C5H9LiO2 in P21/c
functional: r²SCAN+rVV10
m_e*: 4.30 m0

Cu6FeTiSe8 in P-42m
functional: r2SCAN
V/N: 22 A^3/atom

SeS (selenium monosulfide) in Fddd
functional: r²SCAN+rVV10
V/N: 35 A^3/atom

AgGa2Al6 in C2/c
functional: r2SCAN
DOS at E_F: 0.36 per eV per atom